When dissociative electron capture by gaseous TiCl₃(O₂CH) to form the TiCl₃⁻ anion and neutral O₂CH is calculated with B2GP-PLYP-D3(BJ)//ωB97X-D3(BJ) (remark: not checked against measurements), the thermodynamic energy threshold E_thr at 0 K is 2.31 eV.
When the polar dissociation of an isolated TiCl₂(NH₂)₂ molecule to TiCl(NH₂)₂⁺ and Cl⁻ by electron impact is calculated with CCSD(T)//ωB97X-D3(BJ) (remark: not checked against measurements; some of this molecule's thresholds have a large triples correction), the thermodynamic energy threshold E_thr at 0 K is 8.01 eV.
When the polar dissociation of an isolated GeCl₂(OH₂) molecule to GeCl(OH₂)⁺ and Cl⁻ by electron impact is calculated with B2GP-PLYP-D3(BJ)//ωB97X-D3(BJ) (remark: not checked against measurements), the thermodynamic energy threshold E_thr at 0 K is 7.02 eV.
When the reaction Be(OH)₂(g) + e⁻ → Be(OH)⁺(g) + OH(g) + 2e⁻ is calculated with CCSD(T)//ωB97X-D3(BJ) (remark: not checked against measurements), the thermodynamic energy threshold E_thr at 0 K is 14.18 eV.